At the LDA level, delta2-molybdenum mononitride (+3% uniaxial strain parallel to [11-20]) shows a computed E_gap of 0.00 eV. Measurements on unstrained MoN (hexagonal, ordered, P63mc) find a band gap of 0 eV (a metal, no gap).